formula, space group, functional, maximum local moment m_max [μ_B], saturation magnetization [T], abs((N_↑ − N_↓)/(N_↑ + N_↓)) at EF [%], "lowest energy among non-FM spin configurations, referenced to FM [meV per magnetic atom]"
TaMnAl, #74, r²SCAN, 2.92, 0.00, 0.00, -139